DFT results

crystal	space group	system	method	remark	cell volume per atom [Å3/atom]
W2Co3Al	#65	-3.6% biaxial strain in the (001) plane	PBEsol	-	12
KAu2PSe4	#23	at 3 GPa	SevenNet-l3i5 (machine-learned potential)	doubtful: it relaxed to a cell whose proportions differ from the given one's by over 8%	25